Compound	Symmetry	Case	Theory	Remark	Result
ordered Mg0.5Hg0.5S	-	(010) film, slab thickness of about 9 Å, indexed in the ordered cell, Hg atoms nearest the surface replaced with Zn	PBEsol	-	conduction band minimum below the vacuum level 4.2 eV
intermetallic MgAu5Bi	#123	V_{Au}^{0} (10-fold site), 28-site supercell	OFR2	-	electronic density of states near the Fermi level (within about 0.4 eV) 0.382 states/eV per atom
intermetallic Ru2CuZn9	#123	Ru_{Zn}^{0} (site 4 of 4), 48-site supercell	v2-sregTM	-	electronic density of states near the Fermi level (within about 0.4 eV) 0.459 states/eV per atom
intermetallic CoPt2Ni	#139	(100) facet, 7.5 Å slab	HSE06	doubtful: it includes the strain energy of another functional's geometry	surface energy 2.0 J m⁻²
YMnSi	Pnma	neutral Y vacancy, 24-atom cell, from the pure elements	r²SCAN	-	ΔEf 3.3 eV
HgS4Te2Zn5	#146	V_{S}^{0} (site 2 of 2), 24-atom supercell, referenced to the pure elements	HSE06	doubtful: it includes the strain energy of another functional's geometry	ΔEf 2.7 eV
Ba8Rh3Ag	R-3m	neutral Ba interstitial, 24-atom cell, from the pure elements	r2SCAN+SOC	doubtful: it includes the strain energy of another functional's geometry	ΔEf 1.0 eV
intermetallic Mg2Au3Ag3	#71	-	mBEEF	-	electronic density of states near the Fermi level (within about 0.2 eV) 0.279 states/eV per atom
ordered Sn0.25Si0.25Ge0.5	#25	V_{Ge}^{0} (site 3 of 6), 32-atom supercell, referenced to the pure elements	PBEsol	doubtful	ΔEf 2.1 eV
Zr3CoNi2Al3	-	(10-10) film, about 12 Å thick (on the ordered crystal's own axes), with Pd for the outermost Ni	r²SCAN	-	electronic density of states near the Fermi level (within about 0.2 eV) 0.717 states/eV per atom
Ti2Au2C (titanium gold carbide)	#166	(10-11) facet, 7.9 Å slab	r2SCAN+SOC	-	theoretical bandgap energy 0.0 eV
Ag2PbMnCl6 (silver lead manganese chloride)	#148	(10-10) facet, 7.7 Å slab	r²SCAN	-	net magnetic moment μ 0.5 μB/atom
KYTe2	R-3m	(10-10) surface, 7.7 Å film	sX-LDA	-	theoretical direct band gap 1.265 eV
NbRh5Si (niobium rhodium silicide)	#123	Si_{Rh}^{0} (11-fold site), 28-atom supercell, referenced to the pure elements	PET-OMat-S (machine-learned potential)	-	ΔEf -0.5 eV
Hf2ZrNbN4	P4/mmm	neutral Hf vacancy, 32-atom cell	r²SCAN	-	electronic density of states near the Fermi level (within about 0.4 eV) 0.357 states/eV per atom
ordered In2Se0.5S0.5	#6	-	SOGGA	-	electronic density of states near the Fermi level (within about 0.4 eV) 0.289 states/eV per atom
intermetallic TaNbCu3Al3	#99	Al_{Nb}^{0}, 32-atom supercell, referenced to the pure elements	MACE-MPA-0 (machine-learned potential)	-	ΔEf -0.7 eV
Cl4F2K2Ru	#12	-	r²SCAN	-	theoretical largest eigenvalue gap in the neighborhood of the Fermi level 0.732 eV; theoretical HOMO-LUMO gap 0.702 eV
intermetallic Nb5MoSn2	#115	V_{Sn}^{0}, 32-site supercell	SG4	-	electronic density of states near the Fermi level (within about 0.4 eV) 1.080 states/eV per atom
Bi8O8STe3	#123	-	r²SCAN	-	mixing energy relative to Bi2O2S and Bi2O2Te in the Pnnm structure 12.97 meV/atom
calcium molybdate	#141	V_{Mo}^{0}, 48-atom supercell, referenced to the pure elements	HSE06	doubtful: it includes the strain energy of another functional's geometry	ΔEf 17.0 eV
Mn2Zn5	C2/c	(001) surface, 10.2 Å film	HSE06	not the ground state	theoretical bandgap energy 0.0 eV
TaMn4Al3	P4/mmm	(110) surface, 4.2 Å film	PBEsol	-	E_vac − EF 4.7 eV
Zr4C3P	P63/mmc	neutral H interstitial, 48-atom cell, from the pure elements	LDA	doubtful: it includes the strain energy of another functional's geometry	ΔEf 0.2 eV